DFT results

When monoclinic Ca₂LaYIr₂Zn₂ (space group C2) is calculated with OFR2 (remark: doubtful: it includes the strain energy of another functional's geometry), the enthalpy of formation is -0.51 eV per atom.

When orthorhombic WMoIrAg (space group Pmm2) is calculated with HSE06 (remark: doubtful: it includes the strain energy of another functional's geometry), the enthalpy of formation is 0.24 eV per atom.

When orthorhombic In₂BiSbO₈ (space group Immm) is calculated with r2SCAN, the enthalpy of formation is -1.54 eV per atom.

When tetragonal ordered Hg₀.₅Zn₀.₅Se (space group I4̄2d) is calculated with OFR2, the enthalpy of formation is -0.48 eV per atom.

When rhombohedral Sc₃Hf₃Ti₂N₈ (space group R3̄m) is calculated with r2SCAN, the enthalpy of formation is -2.09 eV per atom.

When monoclinic Nb₃Ni₅Sb₅ (space group C2) is calculated with HSE06 (remark: doubtful: it includes the strain energy of another functional's geometry), the enthalpy of formation is -0.42 eV per atom.

We ran PBEsol on monoclinic MgCd₄BeS₃Te₃ (space group Cm) and found that its enthalpy of formation is -0.59 eV per atom.

When tetragonal CdSn₄Se₅ (space group I4/m) is calculated with HSE06, the enthalpy of formation is -0.43 eV per atom.

As measured, ZrO2 (monoclinic, P21/c) has a formation enthalpy of -263.1 kcal/mol (298 K). When orthorhombic-I zirconium oxide (space group Pbca) is calculated with r2SCAN, the enthalpy of formation is -3.73 eV per atom.

We ran TM on monoclinic Ti₂Nb₄Ni₉ (space group Cm) (remark: doubtful: it includes the strain energy of another functional's geometry) and found that its enthalpy of formation is -0.17 eV per atom.

When Y2Al3Si2 (space group C2/m) is calculated with HSE06 (remark: doubtful: it includes the strain energy of another functional's geometry), the enthalpy of formation is -0.61 eV per atom.

When monoclinic Cr₃Rh₄ (space group C2/m) is calculated with HSE06 (remark: doubtful: it includes the strain energy of another functional's geometry), the enthalpy of formation is 0.49 eV per atom.

We ran WC on monoclinic iron orthotantalate (space group C2/m) (remark: doubtful: it includes the strain energy of another functional's geometry) and found that its enthalpy of formation is -2.14 eV per atom.

We ran r2SCAN on monoclinic CsKLiSb (space group P2₁/m) and found that its enthalpy of formation is -0.62 eV per atom.

We ran MACE-MPA-0 (machine-learned potential) on InGa2Al2P5 (space group Cm) and found that its enthalpy of formation is -0.46 eV per atom.

We ran LDA on Sc5SbSe4 (space group Immm) (remark: doubtful: it includes the strain energy of another functional's geometry) and found that its enthalpy of formation is -1.60 eV per atom.

We ran PBEsol on monoclinic Pt₅Sn (space group C2/m) and found that its enthalpy of formation is -0.23 eV per atom.

When La3In2Ge (space group P-3m1) is calculated with PBEsol, the enthalpy of formation is -0.60 eV per atom.

When tetragonal LaRuGe (space group P4/nmm) is calculated with LDA (remark: doubtful: it includes the strain energy of another functional's geometry), the enthalpy of formation is -0.67 eV per atom.

When Zr4WZn3 (space group P4/mmm) is calculated with r²SCAN+SOC (remark: doubtful: it includes the strain energy of another functional's geometry), the enthalpy of formation is -0.21 eV per atom.

We ran vdW-DF-cx on RhCoZnSn (space group F-43m) and found that its enthalpy of formation is -0.24 eV per atom.

When monoclinic TiSi₂O₆ (space group Cc) is calculated with MACE-MPA-0 (machine-learned potential), the enthalpy of formation is -3.02 eV per atom.

We ran r²SCAN+SOC on tetragonal BaScAu (space group P4/nmm) (remark: doubtful: it includes the strain energy of another functional's geometry) and found that its enthalpy of formation is -0.61 eV per atom.

When tetragonal MgYAgAu (space group I4/mmm) is calculated with PBEsol, the enthalpy of formation is -0.51 eV per atom.